We ran PBEsol, harmonic on CuZr2S4 (space group Fd-3m) (element: Cu) and found that its PBEsol rms displacement of Cu along one axis at 298 K is 0.100 Å.